First-principles data

CsKRb2Br4F4 (space group Amm2) by vdW-DF3-opt1 → theoretical band gap 2.2 eV
PdLuP (space group Amm2, #38) by HSE → theoretical band gap 0.0 eV
Ca₄Te₃O (space group Pm3̄m, #221) by MS1 → theoretical band gap 1.8 eV
GeF₄ (germanium tetrafluoride) (space group I4̄3m, #217), pressurized to 4 GPa by DD-RSH-CAM → theoretical band gap 12.9 eV
Ga2AlP2As (space group P3m1), +1.2% biaxial strain in the (0001) plane by MS0 → theoretical band gap 1.9 eV
Zn₅HgSe₆ (space group C222, #21) by DFT-LDA → theoretical band gap 0.6 eV
SnGeSeTe (space group R3m, #160), pressurized to 1.5 GPa by HSE → theoretical band gap 0.6 eV
Cd₃Mg₂S₃Te₂ (space group R3m, #160), under uniaxial strain of -1.6% in the [112̄0] direction by r2SCAN+D4 → theoretical band gap 0.5 eV
Sc2TiInN (space group P4/mmm) by optPBE-vdW → theoretical band gap 0.0 eV
CuNaC₂ (space group P4/mmm, #123), under uniaxial strain of +0.5% in the [100] direction by evGW0@r2SCAN → theoretical band gap 2.2 eV
MoZnSb (space group I4mm) by r²SCAN → theoretical band gap 0.0 eV
MgInAlSe4 (space group I-4), +1.5% biaxial strain in the (110) plane, other dimensions held by HSE → theoretical band gap 2.7 eV
InZnAuBa (space group R3m, #160) by MS-B86bl → theoretical band gap 0.0 eV
AlGaIn₂Se₄ (space group C2, #5) by HISS → theoretical band gap 2.0 eV
Rb2PdF5 (space group P4/mmm), +2.4% biaxial strain in the (100) plane by MS0 → theoretical band gap 0.0 eV
LiCsCl₂ (space group P4/nmm, #129) by HSE → theoretical band gap 6.4 eV
Ag₂RbFrTe₂ (space group C2/m, #12) by HSE → theoretical band gap 1.2 eV
Hg₆CdS₇ (space group R3m, #160) by HSE → theoretical band gap 0.5 eV
Cs₂SiP₂ (space group Ibam, #72) by GW (G0W0 from r2SCAN) → theoretical band gap 2.5 eV
SrMgCu2Ga2 (space group P-3m1), on the lattice of SrMgAu2Ga2 by HSE → theoretical band gap 0.0 eV
Rh₂Pt (space group P3̄m1, #164) by HISS+SOC → theoretical band gap 0.0 eV
Cs2H2FBr3 (space group Fmm2) by ωB97X → theoretical band gap 9.2 eV
wurtz-stannite copper zinc silicon sulfide, pressurized to 5 GPa by HSE → theoretical band gap 2.9 eV [experimental value: Cu2ZnSiS4 (orthorhombic, wurtzite-derived, Pmn21) at ambient pressure: band gap 3.04 eV]
TaLu₂YO₇ (space group Cmcm, #63) by DD-r2SCANH → theoretical band gap 5.9 eV
Hg₂Cd₂Mg₂Te₃S₃ (space group C2, #5) by HSEsol → theoretical band gap 1.5 eV
Au₃AgY₂Mg₂ (space group I4mm, #107) by HSE12s → theoretical band gap 0.0 eV
MoCuMn₂O₆ (space group R3, #146) by GGA-PBEsol → theoretical band gap 0.0 eV
In3Al2Sb2As3 (space group R3m), +2% uniaxial strain along [1-100] by vdW-DF-cx → theoretical band gap 0.0 eV
InRh₂Ti (space group Fm3̄m, #225) by HSE → theoretical band gap 0.0 eV
Ni₂Nb (space group Cmcm, #63), (001) plane strained biaxially by -0.8% by HSE (remark: doubtful) → theoretical band gap 0.0 eV
Zr₄Si₂CN (space group P3̄m1, #164), (0001) plane strained biaxially by -1.5% by HSE → theoretical band gap 0.0 eV
Ga8As5Sb3 (space group R3m) by HSE → theoretical band gap 0.2 eV